Computed values

According to PBE0-D3(BJ)//ωB97X-D3(BJ), the gas-phase dissociative ionization e⁻ + α-terpinene → C7H9⁺ (SMILES CC1=CC=[C]CC1) + iPr + 2 e⁻ (parent molecule: 1-isopropyl-4-methyl-1,3-cyclohexadiene) (remark: a ground state's spin is unsure) has a 0 K thermochemical threshold energy of 11.55 eV.
At the PBE0-D3(BJ) on r2SCAN+rVV10 geometries level, the reaction La-O + H2O → La-OH + H-O of one molecule with one La-O bond in amorphous LaAlO3 network (at one 2.48 Å bond picked as typical, with the attacked La bonded to 8 O, and the leaving O to 4 La at angles of 94°, 98° and 147° to the bond) (remark: not checked against measurements; a learned potential made the glass; other bonds change too; the search is unsure in glasses with a metal) shows a pre-reaction complex (PRC) formation energy from the free gas molecule and the empty glass host of -0.20 eV.
According to r²SCAN, the noncentrosymmetric orthorhombic Pca2₁ polymorph of HfO2 ((011) film at +3% biaxial strain, uniform polarization reversal with oxygen crossing the cation planes, through Pbcm) (remark: the same calculation in r2SCAN+rVV10 missed its lab check; real films switch at far lower fields) has an Ec,int from the path's maximum slope, forward direction of 16.5 MV/cm and an intrinsic coercive field for backward switching, from the steepest slope of the energy path of 16.5 MV/cm.
According to transition-state theory on optB88-vdW//r2SCAN+rVV10 (no better than guessing on published processes), the initial uptake of HfCl4 with no inhibitor on bare NiSi(010), in the setting Pnma, whose b is the shortest axis versus amorphous SiO2 with 4.1 OH per nm² (precursor at 10 Pa) (remark: r2SCAN+rVV10 missed its lab check on sticking probabilities; first steps on ideal surfaces, not a film's selectivity; one patch of a glass that a learned potential made; the limits are for a further step that takes 1 s or no time; the slab has a lower form; this approach missed its lab check on selectivity; uptake on NiSi(010) may be too high) has a log₁₀ of uptake rate on NiSi(010) over SiO2 (lower limit, 150 °C) of -3.2, a log₁₀ of uptake rate on NiSi(010) over SiO2 (lower limit, 250 °C) of -5.9, a log₁₀ of uptake rate on NiSi(010) over SiO2 (lower limit, 350 °C) of -7.6, an upper-bound log10 uptake-rate ratio NiSi(010)/SiO2 at 150 °C of 0.0, an upper-bound log10 uptake-rate ratio NiSi(010)/SiO2 at 250 °C of 0.0 and an upper-bound log10 uptake-rate ratio NiSi(010)/SiO2 at 350 °C of 0.1.
According to HSE06, missing O atom near the interface of amorphous Al2O3 with amorphous In3GaZn2O8 (0.6 Å into the amorphous In3GaZn2O8 from interface 2, total charge +2, reaction: H in the O vacancy + H on a nearby anion → the vacancy + H2) (remark: one path at one site in one model; the end is hardly a minimum; not checked against measurements) has a barrier height for the reverse reaction of 0.00 eV.
At the ωB97M-V/SMD//B3LYP-D4 with 12 explicit outer waters and a learned potential's vibrations level, the aqueous conversion of [Zr(HPO4)(OH)2(H2O)3] (pentagonal bipyramidal, singlet, ligand bound by 2 phosphoryl O, protonated at phosphoryl O) to [Zr(H2PO4)(OH)3(H2O)2] (octahedral, singlet, ligand bound by 1 phosphoryl O, protonated at phosphoryl O ×2) (balanced by liquid water; ligand, in any protonation state: phosphate) (remark: not checked against measurements; unsure by about 10 kJ/mol) shows a change in standard Gibbs free energy at 25 °C of 36.0 kJ mol⁻¹.
At the ωB97X-D3(BJ) level, gaseous GaEt3⁻ (doublet, anion of: triethylgallium (TEGa)) (remark: the ion is at best metastable) shows a center–ligand internuclear distance R(Ga–C) of 2.041 angstrom and an angle C-Ga-C of 110 deg.
At the ωB97X-D3(BJ) level, the ligand-exchange pathway from SiF4 + Si2H6 to SiHF3 + SiH3SiH2F in the gas phase shows a molar activation entropy from infinitely separated reactants along the singlet reaction path at 1 bar and 298 K of -142.7 J/(mol K) and a ΔZPVE from the separated reactants to the singlet TS of 6.2 kJ mol⁻¹.